Calculated properties

crystal  system  theory  remark  result
Pca2_1 Hf0.5Zr0.5O2(111) ferroelectric capacitor with Pt(111) electrodes under short-circuit boundary conditions  6 cation planes thick, ordered alloy, fcc Pt strained to fit the film, abrupt single-domain model, polarization counted from cubic fluorite, with 1/2 N added for each outermost cation at its top interface, polarized away from the top interface, at the interface that the polarization points toward  r2SCAN+rVV10  not checked against measurements; an electrode reconstructed  N_contacts/A for O(film)–Pt(electrode) 6.6 per nm²; min. contact length (film O to electrode Pt) 2.06 angstrom; interatomic distance averaged over O(film)···Pt(electrode) contacts 2.12 angstrom; N_contacts/A for Hf(film)–Pt(electrode) 13.3 per nm²; min. contact length (film Hf to electrode Pt) 2.85 angstrom; interatomic distance averaged over Hf(film)···Pt(electrode) contacts 3.27 angstrom
amorphous In-Ga-Zn oxide (In:Ga:Zn = 1:3:2)  O atom (bonded to 2 Ga and 1 Zn; 3.53 Å from the defect) at an O vacancy (charge 0; the missing O was bonded to 1 In, 2 Ga and 1 Zn; nearest metals In at 1.6 Å, Ga at 2.0 Å, Zn at 2.1 Å, Ga at 2.2 Å and Zn at 3.6 Å)  r²SCAN  such values missed their lab check; a learned potential made the glass  ¹⁷O QCC (C_Q) 5.76 MHz; quadrupolar asymmetry parameter ηQ 0.54
aluminum fluoride  F PKA, α-AlF3 lattice, atom bound to 2 Al, 176-atom simulation cell, 0 K, knock-on along [-0.81 -0.19 1 0.1], 79° from the nearest bond direction, trajectory line passing 0.8 Å from the F atom 3.3 Å in front, single simulation with 35.7 eV given to the recoil  r2SCAN molecular dynamics  -  PKA displacement magnitude Δr(t = 342.26 fs) 3.20 angstrom
the gas-phase protolysis WHCp2(OH) + H2O → WCp2(OH)2 + H2  -  transition-state theory with Eckart tunneling on ωB97M-V//ωB97X-D3(BJ)  this method missed its lab check on rates  log10 of the high-pressure-limit rate constant (cm³ molecule⁻¹ s⁻¹) at 100 °C -39.2; log10 of the high-pressure-limit rate constant (cm³ molecule⁻¹ s⁻¹) at 200 °C -33.7; log10 of the high-pressure-limit rate constant (cm³ molecule⁻¹ s⁻¹) at 300 °C -30.0; log10 of the high-pressure-limit rate constant (cm³ molecule⁻¹ s⁻¹) at 400 °C -27.4
aqueous conversion of [Bi(CH3N5)(OH)2(H2O)3]⁺ (distorted octahedral, singlet, ligand bound by 1 ring N, protonated at ring N) to [Bi(CH3N5)(OH)2(H2O)2]⁺ (square pyramidal, singlet, ligand bound by 1 ring N, protonated at ring N)  balanced by liquid water; ligand, in any protonation state: 5-aminotetrazolate  PBE0-D3(BJ)/SMD//B3LYP-D4 with no outer waters  not checked against measurements  standard-state Gibbs free energy change (25 °C) -13.2 kJ mol⁻¹
unpassivated, adsorbate-free Ge(001) surface, 2×1  reaction SiH3CH3(g) → SiH3* + CH3* (dissociative adsorption; the two halves go to neighbouring atoms of two dimers in one row) at whichever two nearby dimer atoms give the lowest path (bare Ge and bare Ge), in-plane supercell area 2.56 nm²  HSE06-D3(BJ)//r2SCAN+rVV10  not checked against measurements  precursor-state adsorption energy before reaction (negative = bound) -0.63 eV; energy of the product relative to the separated reactants -1.28 eV; reaction energy relative to the separated reactants, product at the best site found -1.55 eV
dissociation of adsorbed AlHI2 into AlI2* and H* on Al-terminated ZrAl3(110) (D0₂₃ structure)  -  rev-vdW-DF2  this method missed its lab check  Ea from the adsorbed reactant 0.31 eV; apparent activation barrier, referenced to the gas-phase reactant -2.26 eV
dangling bond on a Ga atom back-bonded to two As and one O, near the interface between Al2O3 and GaAs(001) terminated by Ga  0.5 Å into the GaAs from interface 2, the lower cation-terminated (001) face of GaAs against Al2O3, total charge 0, reaction: Ga• + HF → Ga-F + H  RPBE  one path at one site in one model; not checked against measurements  energy of the separated products relative to the separated reactants 0.87 eV